DFT results

With PET-MAD-S 1.6 (machine-learned potential), we obtain for PdW₃Ge₂Si₃ (Fmm2, orthorhombic) (remark: doubtful: the cell and its end members may not have kept one structure) an energy of mixing ΔE_mix (reference states: WGeSi and WPdSi, both in space group I4mm) of 102.6 meV per atom.